{"formula": "C7H9BrCuN", "sg": "C2/c, no. 15", "xc": "r2SCAN+rVV10 shifted to the HSE06 gap", "refractive index at 589 nm nearly normal to the bc plane": 1.70, "index of refraction along b at a wavelength of 589 nm": 1.94, "principal index of refraction at λ = 589 nm with vibration direction 8° from c": 1.96}
{"formula": "Ag2ScGaS4", "sg": "I-4, no. 82", "xc": "r2SCAN shifted to the HSE06 gap", "n⊥c (λ = 589 nm)": 2.57, "refractive index at 589 nm for light polarized along c": 2.56}
{"formula": "Ba2LaAlSe5", "sg": "Cmc21, no. 36", "xc": "r2SCAN+rVV10 shifted to the HSE06 gap", "a-axis refractive index at 589 nm": 2.55, "index of refraction along b at a wavelength of 589 nm": 2.51, "refractive index at 589 nm for light polarized along c": 2.51}
{"formula": "LiAc3Ti2O9", "sg": "P-3m1, no. 164", "xc": "r2SCAN shifted to the HSE06 gap", "n⊥c (λ = 589 nm)": 2.21, "refractive index at 589 nm for light polarized along c": 2.20}
{"formula": "KSrBO3", "sg": "P63/mmc, no. 194", "xc": "r2SCAN shifted to the HSE06 gap", "n⊥c (λ = 589 nm)": 1.64, "refractive index at 589 nm for light polarized along c": 1.62}
{"formula": "K2ThRe2N6", "sg": "C2/m, no. 12", "xc": "r2SCAN shifted to the HSE06 gap", "refractive index at 589 nm approximately along c*": 2.19, "real part of the refractive index at 589 nm with the electric field 9° off the a axis": 2.62, "index of refraction along b at a wavelength of 589 nm": 2.67}
{"formula": "ZnO", "sg": "Pnma, no. 62", "xc": "r2SCAN shifted to the HSE06 gap", "a-axis refractive index at 589 nm": 2.04, "index of refraction along b at a wavelength of 589 nm": 2.04, "refractive index at 589 nm for light polarized along c": 1.98, "observed": "ZnO (wurtzite, P63mc): refractive index 2.01 (single crystal, at 600 nm, along c); ZnO (zincite, P63mc): refractive index 1.99 (at 670 nm, in the basal plane)"}
{"formula": "C17H17N3O", "sg": "P21, no. 4", "xc": "r2SCAN+rVV10 shifted to the HSE06 gap", "principal index of refraction at λ = 589 nm with vibration direction 41° from c": 1.73, "index of refraction along b at a wavelength of 589 nm": 1.75, "real part of the refractive index at 589 nm with the electric field 34° off the a axis": 2.00}
{"formula": "LaRhO3", "sg": "Cmcm, no. 63", "xc": "r2SCAN shifted to the HSE06 gap", "a-axis refractive index at 589 nm": 2.74, "index of refraction along b at a wavelength of 589 nm": 2.50, "refractive index at 589 nm for light polarized along c": 2.73}
{"formula": "LaBiSe3", "sg": "Pnma", "xc": "r2SCAN+rVV10 shifted to the HSE06 gap", "a-axis refractive index at 589 nm": 4.34, "index of refraction along b at a wavelength of 589 nm": 4.16, "refractive index at 589 nm for light polarized along c": 4.33}
{"formula": "K3LaTb2Se6", "sg": "C2/m, no. 12", "xc": "r2SCAN+rVV10 shifted to the HSE06 gap", "refractive index n for 589 nm light polarised normal to (001)": 2.30, "index of refraction along b at a wavelength of 589 nm": 2.47, "a-axis refractive index at 589 nm": 2.47}
{"formula": "ZrO2", "sg": "Pnma, no. 62", "xc": "r2SCAN shifted to the HSE06 gap", "a-axis refractive index at 589 nm": 2.11, "index of refraction along b at a wavelength of 589 nm": 2.19, "refractive index at 589 nm for light polarized along c": 2.12, "observed": "ZrO2 (phase not stated): refractive index 2.2 (mean index), refractive index 2.2 (at 633 nm)"}
{"formula": "CuAsP", "sg": "P21/c, no. 14", "xc": "r2SCAN shifted to the HSE06 gap", "real part of the refractive index at 589 nm with the electric field 55° off the a axis": 4.33, "principal index of refraction at λ = 589 nm with vibration direction 34° from c": 4.81, "index of refraction along b at a wavelength of 589 nm": 4.95}
{"formula": "Ba4SbSe2Br", "sg": "I4/mmm", "xc": "r2SCAN+rVV10 shifted to the HSE06 gap", "n⊥c (λ = 589 nm)": 2.56, "refractive index at 589 nm for light polarized along c": 2.50}
{"formula": "ordered Cs0.5K0.5NaSe", "sg": "P4mm, no. 99", "xc": "r2SCAN+rVV10 shifted to the HSE06 gap", "n⊥c (λ = 589 nm)": 2.05, "refractive index at 589 nm for light polarized along c": 2.07}
{"formula": "Cd3(BO3)2", "sg": "Pnnm", "xc": "r2SCAN shifted to the HSE06 gap", "a-axis refractive index at 589 nm": 1.86, "index of refraction along b at a wavelength of 589 nm": 1.83, "refractive index at 589 nm for light polarized along c": 1.85}
{"formula": "C4H2N3S2", "sg": "P-1, no. 2", "xc": "r2SCAN+rVV10 shifted to the HSE06 gap", "refractive index at 589 nm for light polarized at 10° to b": 1.12, "refractive index at 589 nm nearly normal to the bc plane": 0.04, "principal index of refraction at λ = 589 nm with vibration direction 17° from c": 2.48}
{"formula": "K3NpF8", "sg": "I4/mmm, no. 139", "xc": "r2SCAN shifted to the HSE06 gap", "n⊥c (λ = 589 nm)": 1.51, "refractive index at 589 nm for light polarized along c": 1.50}
{"formula": "Cu2ZnTiS4", "sg": "I-42m", "xc": "r2SCAN shifted to the HSE06 gap", "n⊥c (λ = 589 nm)": 3.45, "refractive index at 589 nm for light polarized along c": 3.94}
{"formula": "Gd3NbO7", "sg": "C2221", "xc": "r2SCAN shifted to the HSE06 gap", "a-axis refractive index at 589 nm": 2.15, "index of refraction along b at a wavelength of 589 nm": 2.15, "refractive index at 589 nm for light polarized along c": 2.09}
{"formula": "C16H14F3NO3", "sg": "P-1, no. 2", "xc": "r2SCAN+rVV10 shifted to the HSE06 gap", "real part of the refractive index at 589 nm with the electric field 51° off the a axis": 1.53, "refractive index at 589 nm for light polarized at 40° to b": 1.80, "principal index of refraction at λ = 589 nm with vibration direction 13° from c": 1.82}
{"formula": "Li2CeN2", "sg": "P-3m1", "xc": "r2SCAN shifted to the HSE06 gap", "n⊥c (λ = 589 nm)": 2.94, "refractive index at 589 nm for light polarized along c": 2.56}
{"formula": "Ba3HoInS6", "sg": "R-3c", "xc": "r2SCAN+rVV10 shifted to the HSE06 gap", "n⊥c (λ = 589 nm)": 2.40, "refractive index at 589 nm for light polarized along c": 2.51}
{"formula": "Bi2ClF5", "sg": "Immm, no. 71", "xc": "r2SCAN shifted to the HSE06 gap+SOC", "a-axis refractive index at 589 nm": 2.10, "index of refraction along b at a wavelength of 589 nm": 1.92, "refractive index at 589 nm for light polarized along c": 2.20}
{"formula": "C2H6CoO6", "sg": "P21/c", "xc": "r2SCAN+U+rVV10 shifted to the HSE06 gap", "principal index of refraction at λ = 589 nm with vibration direction 40° from c": 1.57, "index of refraction along b at a wavelength of 589 nm": 1.57, "real part of the refractive index at 589 nm with the electric field 33° off the a axis": 1.64}
{"formula": "Ga2AlCrS6", "sg": "C2/c", "xc": "r2SCAN shifted to the HSE06 gap", "a-axis refractive index at 589 nm": 2.76, "refractive index n for 589 nm light polarised normal to (001)": 2.81, "index of refraction along b at a wavelength of 589 nm": 2.83}
{"formula": "AgSnF6", "sg": "P-1", "xc": "r2SCAN shifted to the HSE06 gap", "refractive index at 589 nm for light polarized at 57° to b": 1.52, "real part of the refractive index at 589 nm with the electric field 29° off the a axis": 1.65, "principal index of refraction at λ = 589 nm with vibration direction 21° from c": 1.68}
{"formula": "Li6Zn3(BO3)4", "sg": "P-1, no. 2", "xc": "r2SCAN shifted to the HSE06 gap", "refractive index at 589 nm for light polarized at 37° to b": 1.59, "real part of the refractive index at 589 nm with the electric field 9° off the a axis": 1.65, "principal index of refraction at λ = 589 nm with vibration direction 14° from c": 1.66}
{"formula": "Tl2BaSe2", "sg": "R-3m, no. 166", "xc": "r2SCAN+rVV10 shifted to the HSE06 gap", "n⊥c (λ = 589 nm)": 3.19, "refractive index at 589 nm for light polarized along c": 3.16}
{"formula": "TlMn2Br6", "sg": "P-31m", "xc": "r2SCAN+U+rVV10 shifted to the HSE06 gap", "n⊥c (λ = 589 nm)": 1.75, "refractive index at 589 nm for light polarized along c": 1.47}
{"formula": "C2H3N", "sg": "Cmc21, no. 36", "xc": "r2SCAN+rVV10 shifted to the HSE06 gap", "a-axis refractive index at 589 nm": 1.49, "index of refraction along b at a wavelength of 589 nm": 1.70, "refractive index at 589 nm for light polarized along c": 1.65}
{"formula": "C11H12O7S", "sg": "P21/m, no. 11", "xc": "r2SCAN+rVV10 shifted to the HSE06 gap", "index of refraction along b at a wavelength of 589 nm": 1.52, "principal index of refraction at λ = 589 nm with vibration direction 25° from c": 1.82, "real part of the refractive index at 589 nm with the electric field 32° off the a axis": 1.89}